Calculated properties

optB88-vdW//rev-vdW-DF2 predicts that SiHCl₃* on Si-terminated PtSi(011) (setting with b < a < c) (remark: the same calculation in rev-vdW-DF2 missed its lab check on binding energies) has a harmonic-oscillator adsorption free energy at 10 Pa, 200 °C of 0.70 eV, a harmonic-oscillator adsorption free energy at 10 Pa, 300 °C of 0.93 eV and a harmonic-oscillator adsorption free energy at 10 Pa, 400 °C of 1.16 eV. optB88-vdW//rev-vdW-DF2 gives MoO₂I surface species on a Mo₅Si₃(110) slab with silicon termination (remark: the same calculation in rev-vdW-DF2 missed its lab check on binding energies) a harmonic-oscillator adsorption free energy at 10 Pa, 200 °C of -2.88 eV, a harmonic-oscillator adsorption free energy at 10 Pa, 300 °C of -2.56 eV and a harmonic-oscillator adsorption free energy at 10 Pa, 400 °C of -2.25 eV. RPBE//rev-vdW-DF2 predicts that the SiF₂ adsorbate on a Si/Ti-terminated (131) slab of C54-type TiSi₂ (bulk axes a < b < c) (remark: the same calculation in rev-vdW-DF2 missed its lab check on binding energies) has a harmonic-oscillator adsorption free energy at 10 Pa, 200 °C of -0.66 eV, a harmonic-oscillator adsorption free energy at 10 Pa, 300 °C of -0.40 eV and a harmonic-oscillator adsorption free energy at 10 Pa, 400 °C of -0.14 eV. r²SCAN+rVV10//rev-vdW-DF2 predicts that molecularly adsorbed 1,3-cyclopentadiene on Ru(0001) (remark: the same calculation in rev-vdW-DF2 missed its lab check on binding energies) has a harmonic-oscillator adsorption free energy at 10 Pa, 200 °C of -1.41 eV, a harmonic-oscillator adsorption free energy at 10 Pa, 300 °C of -1.13 eV and a harmonic-oscillator adsorption free energy at 10 Pa, 400 °C of -0.86 eV. r²SCAN+rVV10//rev-vdW-DF2 gives HI surface species on a NiSi₂(111) slab with silicon termination (remark: the same calculation in rev-vdW-DF2 missed its lab check on binding energies; some starts fell apart, so it may be short-lived) a harmonic-oscillator adsorption free energy at 10 Pa, 200 °C of 0.77 eV, a harmonic-oscillator adsorption free energy at 10 Pa, 300 °C of 0.98 eV and a harmonic-oscillator adsorption free energy at 10 Pa, 400 °C of 1.19 eV. r²SCAN+rVV10//rev-vdW-DF2 gives Co(tmeda)Cl2 adsorbed on Si-terminated CoSi2(111) (tmeda: tetramethylethylenediamine) (remark: the same calculation in rev-vdW-DF2 missed its lab check on binding energies; some starts fell apart, so it may be short-lived) a harmonic-oscillator adsorption free energy at 10 Pa, 200 °C of -0.50 eV, a harmonic-oscillator adsorption free energy at 10 Pa, 300 °C of -0.22 eV and a harmonic-oscillator adsorption free energy at 10 Pa, 400 °C of 0.06 eV. RPBE//rev-vdW-DF2 predicts that the CH₃NCH₂ adsorbate on the mixed molybdenum/nitrogen termination of beta-Mo₂N(001) (remark: the same calculation in rev-vdW-DF2 missed its lab check on binding energies) has a harmonic-oscillator adsorption free energy at 10 Pa, 200 °C of 0.05 eV, a harmonic-oscillator adsorption free energy at 10 Pa, 300 °C of 0.33 eV and a harmonic-oscillator adsorption free energy at 10 Pa, 400 °C of 0.60 eV. optB88-vdW//rev-vdW-DF2 gives ZnCl₂ on Ir(111) (remark: the same calculation in rev-vdW-DF2 missed its lab check on binding energies) a harmonic-oscillator adsorption free energy at 10 Pa, 200 °C of -0.58 eV, a harmonic-oscillator adsorption free energy at 10 Pa, 300 °C of -0.34 eV and a harmonic-oscillator adsorption free energy at 10 Pa, 400 °C of -0.11 eV.